DFT results

Task: estimate the LAK result for interstitial O atom in a TaN(001)/amorphous HfO2/TaN(001) structure with 4.8 O/nm² added (distance to the outermost electrode plane 1.9 Å, interface 2, sheet density 8.0×10¹³ cm⁻²) (remark: one site in one model).
Answer: Bader charge transfer from defect to electrode, in electrons gained by the electrode -1.15 and atoms-in-molecules (AIM) net charge on the oxygen atom -1.30 e

Task: estimate the LAK result for an O vacancy in an W(110)–a-HfO2–W(110) sandwich containing 6.2 surplus O atoms per nm² (in a-HfO2, 3.6 Å from the outermost atomic plane of the electrode at interface 2, coordinated by 4 Hf, 8.8×10¹³ cm⁻²) (remark: one site in one model).
Answer: Bader charge transfer from defect to electrode, in electrons gained by the electrode -0.02

Q: What does LAK give for Cl replacing O in the Ti3AlC(001) / a-HfO2 / Ti3AlC(001) stack (1.9 Å from the outermost electrode layer at interface 1, site with 1 Al + 2 Hf nearest neighbours, areal density 7.2×10¹³ cm⁻²) (remark: one site in one model)?
A: The Bader charge transfer from defect to electrode, in electrons gained by the electrode is 0.20 and the atoms-in-molecules (AIM) net charge on the chlorine atom is -0.89 e.

Q: What does LAK give for an O vacancy in a stack of orthorhombic Hf0.5Zr0.5O2 sandwiched between TiN(111) electrodes with an O excess of 5.6 nm⁻² (o-Hf0.5Zr0.5O2, interface 1, distance to outer electrode plane 4.1 Å, first shell 2 Hf + 2 Zr, 6.3×10¹³/cm²) (remark: one site in one model)?
A: The Bader charge transfer from defect to electrode, in electrons gained by the electrode is -0.83.

Q: What does HSE06 give for H_i in a supercell of a-HfO2 between TiN(001) electrode slabs with an added 5.2 O per nm² (distance to the outermost electrode plane 2.4 Å, interface 1, sheet density 8.6×10¹³ cm⁻²) (remark: one site in one model)?
A: The Bader charge transfer from defect to electrode, in electrons gained by the electrode is 0.32 and the atoms-in-molecules (AIM) net charge on the hydrogen atom is 0.59 e.

Task: estimate the r2SCAN result for a V_O in a TiN(001)-electrode stack of amorphous Ta2O5 (2.1 Å from the outermost electrode layer at interface 2, site with 2 Ta + 1 Ti nearest neighbours, areal density 8.6×10¹³ cm⁻²) (remark: one site in one model).
Answer: Bader charge transfer from defect to electrode, in electrons gained by the electrode 0.39 and shortest Ta-Ti distance across the vacancy 3.04 Å

Task: estimate the PBEsol result for B_i in the Mo(110)-electrode/amorphous Al2O3/Mo(110)-electrode stack with 6.2 nm⁻² of excess O (distance to the outermost electrode plane 1.2 Å, interface 1, sheet density 8.9×10¹³ cm⁻²) (remark: one site in one model).
Answer: Bader charge transfer from defect to electrode, in electrons gained by the electrode 0.29 and atoms-in-molecules (AIM) net charge on the boron atom 0.39 e

Task: estimate the r2SCAN result for H_i in an m-ZrO2(010) stack between TiN(001) electrodes with 5.5 O/nm² in excess (distance to the outermost electrode plane 2.0 Å, interface 1, sheet density 9.2×10¹³ cm⁻²) (remark: one site in one model).
Answer: Bader charge transfer from defect to electrode, in electrons gained by the electrode 0.38, nearest-neighbor distance of the H atom, to O 0.970 Å and atoms-in-molecules (AIM) net charge on the hydrogen atom 0.59 e

Q: What does r2SCAN give for La on Hf's site in a stack of amorphous HfO2 between Pt(111) electrodes (in a-HfO2, 8.9 Å from the outermost atomic plane of the electrode at interface 2, coordinated by 7 O, 9.9×10¹³ cm⁻²) (remark: one site in one model)?
A: The Bader charge transfer from defect to electrode, in electrons gained by the electrode is -0.41, the atoms-in-molecules (AIM) net charge on the lanthanum atom is 2.22 e and the nearest-neighbor distance of the La atom, to O is 2.35 Å.

Task: estimate the PBEsol result for N on O's site in a stack of amorphous SiO2 between Mo(110) electrodes with 1.8 more O per nm² (1.5 Å from the outermost electrode layer at interface 1, site with 2 Mo + 1 Si nearest neighbours, areal density 8.9×10¹³ cm⁻²) (remark: one site in one model).
Answer: Bader charge transfer from defect to electrode, in electrons gained by the electrode -0.32 and atoms-in-molecules (AIM) net charge on the nitrogen atom -1.73 e

Task: estimate the LAK result for an O vacancy in an W(110)–a-Al2O3–W(110) sandwich containing 6.2 surplus O atoms per nm² (in a-Al2O3, 7.9 Å from the outermost atomic plane of the electrode at interface 2, coordinated by 3 Al, 8.8×10¹³ cm⁻²) (remark: one site in one model; unstable Bader basins).
Answer: Bader charge transfer from defect to electrode, in electrons gained by the electrode 0.96